Simulation summary

Formula; Symmetry; Theory; Remark; top zone-centre optical mode [cm^-1]
PNb2VO10; Pm, no. 6; SevenNet-0 (machine-learned potential); without LO-TO splitting; 994